We ran HISS on C on O's site with added H near the interface of amorphous Al2O3 on β-Ga2O3(-201) (interface 1, 3.4 Å deep in β-Ga2O3) (remark: one site in one model; includes a wider rearrangement of the stack; the same calculation in HSE06 missed its lab check) and found that its (+3/+1) CTL referenced to the VBM of β-Ga2O3 is 3.15 eV.
We ran DFT-r2SCAN on interstitial H near the amorphous SiO2/β-Ga2O3(-201) interface (1.6 Å inside a-SiO2 from interface 2, coordinated by 1 O (q = +1) or 1 Ga (q = -1)) (remark: one site in one model; a metastable level in HSE06; the H stays a proton, with its electrons on the stack's own atoms; the same calculation in HSE06 missed its lab check) and found that its (0/-1) CTL referenced to the VBM of β-Ga2O3 is 1.09 eV.